DFT results

Formula, Symmetry, System, Functional, Remark, Result
RuO4 adsorbed on Al/Ru-terminated RuAl(110), -, -, optB88-vdW//rev-vdW-DF2, the same calculation in rev-vdW-DF2 missed its lab check, "chemisorption or physisorption energy (negative if bound) -6.66 eV; formation energy (reference species: Ru(s), H₂O(g), H₂(g)) -0.57 eV"
amorphous SiO2 with 4.1 OH per nm², -, "reaction (O)2Si(SiCl3)Cl* + H2O → (O)2Si(SiCl3)(OH)* + HCl (co-reactant's ligand exchange; following O-H* + Si2Cl6 → O-Si(SiCl3)Cl2* + HCl and then O-H* + O-Si(SiCl3)Cl2* → (O)2Si(SiCl3)Cl* + HCl; the grafted Si is bonded to two O of the surface; SiCl3 = trichlorosilyl), 1.45 nm² cell", RPBE//r2SCAN+rVV10, not checked against measurements; one patch of a glass that a learned potential made, "binding energy of the reactant to the surface (negative if bound) -0.22 eV; reaction energy with reactants and products at infinite separation -0.24 eV; energy of reaction with all products still adsorbed, relative to the isolated reactants -0.35 eV; volatile by-product desorption energy 0.11 eV"
reaction HI* → H* + I* on Ir(111) precovered with 1.9 (MeCp) per nm², -, periodic surface cell of 1.61 square nanometres, rev-vdW-DF2, this method missed its lab check on clean surfaces' barriers; any barrier to entering the layer is left out; the saddle is mainly another motion than the bond's breaking, ETS − E(gas-phase reactant) -0.27 eV
monoclinic ZrO2, P21/c, "Pt on Zr's site, net spin 0 μB at charge -2 and 1 μB at charge -3", HISS, "one charge is never the lowest (negative U); such barriers missed their lab check, and real ones can be far lower", "electron capture barrier Eb (classical, CCD, initial charge state q = -2) 0.25 eV"
bare Rh(111) surface, -, "ordered monolayer of the phosphonic acid C4H11O3P (R-PO(OH)2 → RPO3H* + ½ H2, R = butyl), 4.6 molecules per square nanometre, with 2 in the computational cell", optB88-vdW on rev-vdW-DF2 geometries, not checked against measurements; noisy by about 0.05 eV, substrate work function before coating 5.46 eV
GaN(101̄0) (clean surface), -, "surface N atom (bonded to 3 Ga, and to O of the adsorbate; 0.1 Å below the adsorbate-free surface's top heavy atom) beside intact adsorbed O3, 1.01 nm⁻² coverage", PBEsol ΔSCF on r2SCAN+rVV10 geometries, "its lab check passed, but had no case like this; at best metastable, as a reacted form is lower", BE(N 1s) relative to E_vac of the surface prior to adsorption (single-line experimental calibration) 403.69 eV; XPS chemical shift of N 1s from the substrate component 1.61 eV
adsorbate-free Ge(001)-(2x1), -, "gain peak (mostly the antisymmetric deformation of CH3 bonded to Si) in the infrared difference spectrum (after less before, reacting groups only, field normal to the surface, 20 cm-1 line width) of the step SiH3CH3(g) → SiH2CH3* + H* (at the two atoms of one dimer (bare Ge and bare Ge)), slab model with a cell area of 2.6 nm²", r2SCAN+rVV10, the product may have lower forms, harmonic normal-mode frequency 1441 cm⁻¹
a single Co adatom on one layer of pseudomorphic Co on Ru(0001), -, -, r2SCAN+rVV10, not checked against measurements; the search for paths was incomplete; it's partly embedded in the top layer; the program warned about an electronic state; the added element's arrangement is assumed, energy barrier for the exchange mechanism with a surface atom 0.667 eV
amorphous InGaZnO_x (In/Ga/Zn molar ratio 1/3/6), -, "O atom (bonded to 1 Ga and 3 Zn; 2.95 Å from the defect) at interstitial H (charge -1; as a hydroxyl; nearest metals Zn at 2.3 Å, Zn at 2.3 Å, Zn at 2.6 Å, Zn at 2.7 Å and In at 2.8 Å)", LAK on r2SCAN geometries, "such values missed their lab check; a learned potential made the glass; metals trap two of the electrons, and in HSE06 such forms are almost never as stable as charge +1", electric quadrupole coupling constant C_Q of the O-17 nucleus -1.51 MHz
"Mo(110), with half a layer of O in threefold hollows (2×1)", -, "C atom (in C11H19O2; bonded to O and 2 C; one of 2 alike) of reacted 2,2,6,6-tetramethyl-3,5-heptanedione (enol) (split into C11H19O2 (on Mo) and H (on O)), coverage 0.55 per nm²", r2SCAN ΔSCF on r2SCAN+rVV10 geometries, "its lab check passed, but had no case like this; other products may be lower", C 1s core-level binding energy relative to EF (calibrated against one experimental peak) 285.53 eV
activated complex of the insertion AlF₃(g) + GeH₂(g) → Al(GeH₂F)F₂(g), -, step 2 of 2 along the singlet reaction coordinate, ωB97X-D3(BJ), -, modulus of the imaginary frequency ω‡ 151 cm⁻¹; Hirshfeld fragment charge (first reactant) -0.20 e
a-In-Zn-O (cation ratio In:Zn = 5:1), -, "In atom (bonded to 6 O at 2.14 to 2.29 Å), pristine structure from quench run 7", LAK on r2SCAN geometries, "such values missed their lab check, which had only other elements; a learned potential made the glass", C_Q(¹¹⁵In) 150 MHz
hydroxylated alpha-phase Al₂O₃ (0001) with 15.3 × 10¹⁴ bridging OH groups per cm², -, "intact adsorbed Nb(OEt)5, 0.73 nm⁻² coverage", r2SCAN on r2SCAN+rVV10 geometries, -, adsorbate-induced VL shift vs. the surface before adsorption -0.08 eV
insertion Pt(CH₃)₂(CO)₂(g) + SiCl₂(g) → Pt(SiCl₂CH₃)(CH₃)(CO)₂(g), -, -, ωB97X-D3(BJ), -, interatomic distance of the former Pt–C bond in the product 3.61 Å; Mayer bond index for the cleaved Pt-C bond in the product 0.00; d(Pt–Si) of the new bond in the product 2.35 Å; Mayer bond order between the newly bonded Pt and Si atoms in the product 0.83; d(Si–C) of the new bond in the product 1.86 Å; Mayer bond order between the newly bonded Si and C atoms in the product 1.17
"dissociation of adsorbed Al(CH₃CH(CH₂)CH₃)2(EtCp) into Al(CH₃CH(CH₂)CH₃)(EtCp) and CH₃CH(CH₂)CH₃, both adsorbed, on Al-terminated NiAl(100)", -, -, rev-vdW-DF2, this method missed its lab check; no saddle was found on the path, "highest energy on the proposed pathway, relative to the vapor-phase reactant -2.84 eV"
a-In-Ga-O (cation ratio In:Ga = 2:1), -, "In atom (bonded to 6 O; 3.41 Å from the defect) at interstitial H (charge +1; as a hydroxyl; nearest metals In at 2.5 Å, In at 2.6 Å, In at 2.7 Å, In at 2.7 Å and Ga at 3.2 Å)", HSE06 on r2SCAN geometries, "such values missed their lab check, which had only other elements; a learned potential made the glass", C_Q(¹¹⁵In) 325 MHz
Al₂Sc, #227, "isolated [110] wire in vacuum, 1.19 nm in diameter,, wire stoichiometry Al₂₂Sc₁₁, 33 atoms in the 1D unit cell", RPBE on rescaled r2SCAN geometries, -, N(EF) 0.745 states/(eV atom)
extra H atom at an interstitial site near the amorphous La₂O₃/amorphous SiO₂ interface, -, "d = 5.5 Å from interface 1 into a-La₂O₃, first shell: 1 La / 1 O (charge +2), 4 La (charge -1)", HISS, "one site in one model; a metastable level in HSE06; the H stays a proton, with its electrons on the stack's own atoms; not converged with the cell's size; its depth differs with its charge; the same calculation in HSE06 missed its lab check", 0/-1 trap level above the valence band edge of amorphous La₂O₃ 2.63 eV
CuAu-type InGaAs₂, -, "Re_Ga, q = 0, mostly random alloy modeled by alternating In/Ga (001) layers", DFT-r2SCAN, "such values missed their lab check, which had only other elements; one k-point can split like atoms by about 0.3 eV", "Ga 2p ΔBE (initial state, defective minus perfect crystal, 4-atom average at 4.1 Å from the defect center) -0.07 eV; In 3d ΔBE (initial state, defective minus perfect crystal, 7-atom average at 4.2 Å from the defect center) -0.04 eV"
cubic lanthanum(III) oxide, -, Clᵢ, DD-RSH-CAM, a lower state may be missing; the guest may have taken a host atom's site; this method missed its lab check on levels, FWHM at room temperature of the luminescence from electron capture by a centre of charge 0 0.73 eV
the second transition state in the aqueous cleavage of the Si-O bond of Si(CH3)2-O in the ring Si(CH3)2O(SiH2O) (a cluster model of a low-k organosilicate) by HF, -, "3 further explicit waters, etchant at 1 mol/L, associative path; at this point: Si-O breaks", ωB97M-V/SMD//B3LYP-D4, a structure keeps a stray imaginary mode, Si-O Wiberg bond order (bond to the leaving group) 0.26; IAO atomic charge at the Si centre 1.71 e; IAO atomic charge on the departing O atom -1.14 e
a-In-Zn-O (cation ratio In:Zn = 2:1), -, "In atom (neighbours O at 2.07, 2.13, 2.17, 2.29 and 2.31 Å; H at 1.87 Å; nearest metal Zn at 3.22 Å; 1.87 Å from the defect) at an O vacancy holding two H (charge 0; as two H on metals; the missing O was bonded to 4 In; nearest metals In at 1.9 Å, In at 2.1 Å, In at 2.4 Å, In at 2.6 Å and In at 3.4 Å)", HSE06 on r2SCAN geometries, "such values missed their lab check, which had only other elements; a learned potential made the glass", C_Q(¹¹⁵In) -203 MHz; quadrupolar asymmetry 0.82
O vacancy with added N near the Al₂SiO₅/GaN(0001) interface, -, "interface 1, GaN (0001) (Ga face)/amorphous Al₂SiO₅, d = 0.8 Å into the Al₂SiO₅", DFT-HSE06, one site in one model, "total spin magnetisation in charge state +3 2 μB; nearest-neighbor distance of the N atom, to O, charge state +3 1.236 Å; IAO partial charge on N (charge state +3) -0.13 e; Hirshfeld spin on the main spin-bearing atom, N, q = +3 0.99 μB"
(0001) surface of β-Si₃N₄ bearing 6.0 F and 6.0 NH per nm², -, "recoil ejection of NH from the surface, kick 25° from the outward normal at a random open azimuth to the group NH as a whole, which has 2 N-Si bonds to the surface and whose N lies 1.32 Å below the highest atom, 1.50 nm² cell at 0 K, one trajectory after a recoil of 11.47 eV", r2SCAN molecular dynamics, -, normal kinetic energy of NH at 63.46 fs 1.78 eV